formula, space group, case, theory, remark, result
LaCrCl2F4, I4/mmm, -1% biaxial strain in the (001) plane, GGA-PBEsol, -, lattice parameter a 5.868 Å; c lattice constant 10.21 Å; ρ_calc 3.190 g/cm^3; nearest-neighbor distance averaged over all atoms 2.042 Å; minimum first-shell distance around Cl 2.318 Å; distance from chlorine to the furthest atom in its first coordination sphere 2.318 Å
SbAlBr6, C2/m, -, DD-r²SCANH, -, calculated minimum vertical band gap 4.910 eV
V5CuFe4, P4/mmm, -, LDA (VWN), -, total magnetic moment per atom 0.00 Bohr magnetons per atom
Zr4Ti4CdAg3, I4mm, -, HSE06, -, volume 19.4 A^3/atom
TaNb3Co2Si4, C2, -, N12, -, formation energy -0.89 eV per atom
BaPdRhGe2, F222, "ordered, space group I-4m2", GGA-PBEsol, -, average DOS within approximately ±0.4 eV of the Fermi level 0.607 states/eV per atom
TaTiCo2, Pmmm, "ordered, space group Pmmm", GGA-PBEsol, doubtful, volume 13.3 A^3/atom
Zr2Ta3Cr, R-3m, -, r²SCAN, -, lattice parameter a 5.666 Å; c lattice constant 12.24 Å; ρ_calc 11.38 g/cm^3; nearest-neighbor distance averaged over all atoms 2.753 Å; minimum first-shell distance around Ta 2.615 Å; distance from tantalum to the furthest atom in its first coordination sphere 3.221 Å